Computed values

compound & symmetry & system & functional & remark & result \\
\hline
interstitial F in a-InGaZnO4 at a reduced density of 5.24 g/cm³ & - & fluoride site at q = -1, bond lengths F–Ga 2.18 Å, F–In 2.20 and 2.33 Å, Fermi level at the CBM, relative to ½F2 & HSE06 (relaxed in HSE06) & a learned potential made the glass; not checked against measurements; one site in one model & E^f (q = -1) -2.74 eV \\
amorphous SiO2 surface at a coverage of 4.1 OH per nm² & - & Zr atom (in Cl2Zr; bonded to 2 Cl, and to 2 O of the surface) of the adsorbed product of the step O-H* + O-ZrCl3* → (O)2ZrCl2* + HCl (earlier: ZrCl4 binds at O-H and loses Cl as HCl), surface coverage 0.69 nm⁻² & PBEsol ΔSCF on r2SCAN+rVV10 geometries & its lab check passed, but had no case like this; one small patch, and a learned potential made the glass; the surface is metastable, as it has a lower form; its calibration, in a metal, may not carry over; the product may have lower forms; less sure for a transition metal in a compound & Zr 3d5/2 core-electron binding energy (CEBE) from the adsorbate-free substrate's vacuum level on a scale anchored to one measured line 188.17 eV \\
a-HfO2 with a surface OH coverage of 6.7 per nm² & - & C6H6 adsorbed, surface cell area 1.19 nm², p = 10 Pa & transition-state theory on optB88-vdW//r2SCAN+rVV10 & not checked against measurements; one patch of a glass that a learned potential made & log10 of the equilibrium fractional coverage by the intact molecule at 250 °C, ignoring reactions -4.2 \\
gas-phase ion-pair formation e⁻ + Zn(OH)(acac) → Zn(acac)⁺ + OH⁻ + e⁻ & - & acac: acetylacetonato & r2SCAN-D4//ωB97X-D3(BJ) & not checked against measurements & reaction threshold energy from thermochemistry at 0 K 9.38 eV \\
CH3CH2I/Mo(110) & - & - & optB88-vdW//rev-vdW-DF2 & the same calculation in rev-vdW-DF2 missed its lab check & adsorption energy, with more negative values meaning stronger binding -1.41 eV; reaction energy to form it from the gases CH4, HI and H2 -0.21 eV \\
3C-SiC (F-43m) with Te on 6.25% of the Si sites (3.0×10²¹ cm⁻³) & - & periodic array of neutral dopants, at the undoped r2SCAN lattice, no spin-orbit coupling & TASK on r2SCAN geometries & the same calculation in HSE06 missed its lab check & optical mass for the same number of electrons added to the frozen bands of the undoped host 0.434 m0; unscreened plasma energy of the undoped host in the rigid-band approximation at the same electron concentration 4.39 eV \\
clean (001) surface of C54-type TiSi2 & - & reaction [C5H7O2]* + Ru(tmm)(CO)3 → [C5H7O2]Ru(tmm)(CO)2* + CO (Ru(tmm)(CO)3 = tricarbonyl(trimethylenemethane)ruthenium) at a full inhibitor layer of acetylacetone (enol) (bound by Hacac → C5H7O2* + H*; 2.6 per nm²), lateral cell area: 1.57 nm² & r2SCAN+rVV10 & not checked against measurements; the slab has a lower form & reaction energy between isolated reactants and isolated products 1.84 eV \\
an isolated pair of neutral Zr and Ta atoms & - & lowest electronic state found, relative to the separate atoms & scalar-relativistic PBE0 & not checked against measurements & interatomic potential at 0.35 Å 9822.6 eV; interatomic potential at 0.4 Å 6737.2 eV; interatomic potential at 0.45 Å 4734.3 eV; interatomic potential at 0.5 Å 3346.3 eV; interatomic potential at 0.6 Å 1749.6 eV; interatomic potential at 0.7 Å 992.0 eV \\
the aqueous cleavage of the Si-Cl bond of SiH2(SiH3)-Cl (a cluster model of silicon after a halogen's etch) by acid hydrolysis with H3O⁺ & - & 3 further explicit waters, etchant at 1 mol/L, associative path & ωB97M-V/C-PCM//B3LYP-D4 & this method missed its lab check; probably too high, as the hydronium must stay beside the bond & ΔG(separated reactants → reactant complex) at 25 °C 42.5 kJ/mol; Gibbs energy of the addition intermediate at 25 °C measured from the isolated reactants 63.7 kJ/mol; relative Gibbs energy of TS2 (Si-Cl cleavage and H transfer, 25 °C, separated reactants = 0) 80.5 kJ/mol; product-complex free energy at 25 °C, referenced to the free reactants 74.6 kJ/mol \\
a-Si3N4 slab terminated by NH2 (4.3 nm⁻²) and NH (4.3 nm⁻²) & - & reaction Ru(tmm)(CO)3 → Ru(tmm)(CO)2* + CO (Ru(tmm)(CO)3 = tricarbonyl(trimethylenemethane)ruthenium) at a full inhibitor layer of 2,2,6,6-tetramethyl-3,5-heptanedione (enol) (bound by Hthd + NH2* → C11H19O2* + NH3; 1.7 per nm²), less one molecule per cell,, lateral cell area: 1.16 nm² & r2SCAN+rVV10 & not checked against measurements; its edge-sharing tetrahedra may be unusually reactive; one patch of a glass that a learned potential made; the reference layer relaxed to a lower form; the slab has a lower form & apparent barrier (transition state vs. separated reactants) 1.14 eV; E_TS − E_IS, with the adsorbed state as initial state (IS) 1.91 eV; TS energy on the inhibited surface relative to that on the uninhibited surface, each at its best site 0.22 eV; adsorbed-product state energy with respect to the isolated reactants 0.58 eV; reaction energy between isolated reactants and isolated products 0.84 eV \\
gas-phase dissociation SiMe3(Me-amd) → SiMe3 + Me-amd & - & Me-amd: N,N'-dimethylacetamidinato & ωB97M-V//ωB97X-D3(BJ) & not checked against measurements & energy required to break the bond at T = 0 K 4.19 eV \\
amorphous mixed oxide of indium, gallium and zinc in the atomic proportions 2:3:1 & - & In atom (bonded to 6 O; 2.57 Å from the defect) at interstitial H (charge -1; as a hydroxyl; nearest metals Zn at 2.4 Å, In at 2.5 Å, In at 2.5 Å, In at 2.6 Å and In at 2.9 Å) & r²SCAN & such values missed their lab check, which had only other elements; a learned potential made the glass; metals trap two of the electrons, and in HSE06 such forms are almost never as stable as charge +1; includes a lasting rearrangement of the glass & ¹¹⁵In quadrupolar coupling constant C_Q -293 MHz; quadrupolar asymmetry parameter η_Q 0.38 \\
gaseous WH2Cl & - & name: chlorodihydridotungsten & ωB97X-D3(BJ) & - & harmonic frequency ω_1 (of 6 modes, lowest first) 286 cm⁻¹; harmonic frequency ω_2 (of 6 modes, lowest first) 403 cm⁻¹; harmonic frequency ω_3 (of 6 modes, lowest first) 403 cm⁻¹; harmonic frequency ω_4 (of 6 modes, lowest first) 657 cm⁻¹; harmonic frequency ω_5 (of 6 modes, lowest first) 1982 cm⁻¹; harmonic frequency ω_6 (of 6 modes, lowest first) 2000 cm⁻¹ \\
freestanding corundum-type Ga2O3 (α phase, R-3c) nanosheet with (11-20) faces and a thickness of 6 cation layers & - & H2O adsorbed on both surfaces at 4 per 39 Å² each, indexed to lattice parameters 5.0, 5.0 and 13.4 Å & r2SCAN+rVV10 & not checked against measurements; some molecules are loosely bound and turn easily; sensitive to the arrangement of H & avg. bond length of OH bound to 3 cations (lower-E_vac face) 2.05 angstrom; avg. Bader charge of 3-fold cation-coordinated OH on the slab face with lower E_vac -0.67 e; mean Bader charge of H2O bound to no cations (at the face with the lower vacuum level) 0.01 e \\
reaction Rh(EtCp)(cod)* + O* → Rh(cyclo[CH2CH2CHCHCH2CHCHCH])(EtCp)* + OH* on Rh(211) & - & cod: 1,5-cyclooctadiene & r2SCAN+rVV10//rev-vdW-DF2 & the same calculation in rev-vdW-DF2 missed its lab check; the slab's lower magnetic state isn't used & E_a relative to separately adsorbed reactants 1.75 eV \\
monoclinic HfO2(010) between Pt(111) electrodes & - & Hf atom (bonded to 7 O at 2.06 to 2.29 Å; 5.1 Å into the monoclinic HfO2(010) from the electrode's outer plane) in a stack & LAK ΔSCF on r2SCAN geometries & atoms' shifts narrowly missed their lab check; one small model of the interface; the shift's zero is unsure by a few tenths of an eV; the frozen core made Hf's shifts 21% too large in test molecules & Hf 4f XPS chemical shift referenced to the average binding energy of sites 3 to 5.5 Å from the metal in monoclinic HfO2(010) 0.29 eV \\
aqueous conversion of [As(C4H3O6)(OH)3]⁻ (octahedral, singlet, ligand bound by 2 alcohol O and 1 carboxyl O, protonated at carboxyl O) to [As(C4H4O6)(OH)4]⁻ (octahedral, singlet, ligand bound by 2 alcohol O, protonated at carboxyl O ×2) & - & balanced by liquid water; ligand, in any protonation state: L-tartrate & PBE0-D3(BJ)/SMD//B3LYP-D4 with no outer waters & not checked against measurements & standard Gibbs energy change at 25 °C 11.1 kJ/mol \\
single missing O atom in a stack of amorphous HfO2 between two TiN(001) electrodes with 5.2 further O atoms per nm² & - & interface #2, 8.0 Å from the electrode's outermost atomic layer, in amorphous HfO2, CN = 4 (Hf), 8.6×10¹³/cm² & HSE06 & one site in one model; only metastable here & stable charge state for E_F at the electrode Fermi level 2 e; number of electrons the electrode gains from the defect, from Bader analysis 0.70; minimum Hf-Hf distance across the vacant site 3.46 angstrom \\
step cyclo[C(CH)CCCHCH]_ads → CHCCHCHCC_ads on the IrSi(011) slab terminated by Si (bulk cell axes b < a < c) & - & - & harmonic transition-state theory on RPBE//rev-vdW-DF2 & the barrier may be too low, as DFT didn't follow the whole path & log10 of the forward rate coefficient in s⁻¹ at 200 °C -4.7; log10 of the forward rate coefficient in s⁻¹ at 300 °C -1.4; log10 of the forward rate coefficient in s⁻¹ at 400 °C 0.8; log10 k_b(300 °C) in s⁻¹, backward reaction 9.4 \\
α-PbO2-type polymorph of TiO2 with 2 Y-for-Ti and 2 F-for-O substitutions in 8 f.u. & - & lowest arrangement found, stress-free, space group Cc & HSE06 on r2SCAN+rVV10 geometries & not checked against measurements; the α-PbO2-type cell is partly reconstructed; the α-PbO2-type cell's phonons weren't tested & calculated electronic band gap 4.64 eV \\
gaseous RuCp(CO)⁺ & - & singlet, cation of: carbonyl(cyclopentadienyl)ruthenium & ωB97X-D3(BJ) & - & min. Ru-C distance (centre to ligand) 1.973 angstrom; largest Ru–C separation between centre and ligand 2.190 angstrom; ∠C–Ru–Cp 125 deg \\
Ir3MgSi7 & R-3c, rhombohedral & crystal structure from r2SCAN & HSE06 + Boltzmann transport with a constant mean free path & the same calculation in r2SCAN missed its lab check & apparent carrier concentration from the magnitude of the mean Hall coefficient at 295 K 0.845 ×10²² cm⁻³; μ_H(295 K) per nm of mean free path 2.73 cm²/(V s) \\
bixbyite indium(III) oxide & Ia-3, cubic & N-F pair (N_O–F_i), charge -1, spin 1/2, about C1 symmetry, nucleus: In with 5 O at 2.12 to 2.27 Å and 1 F at 2.22 Å, 2.57 Å from the atom with the most spin & DD-PBE0 on HSE06 geometries & a lower, rearranged state exists & indium-115 quadrupole coupling constant eQV_zz/h -138 MHz; spin-up minus spin-down electron count in the atom's Voronoi cell 0.014 electrons \\
HZO & P21, monoclinic & interstitial Ti (Ti_i), ordered phase of the alloy & r²SCAN & the spin is unsure; a lower state may be missing; this charge state isn't settled & μ_Ti in the PAW sphere at defect charge state q = +3 0.64 μB; μ_Ti in the PAW sphere at defect charge state q = +2 1.23 μB; μ_Ti in the PAW sphere at defect charge state q = +1 0.66 μB \\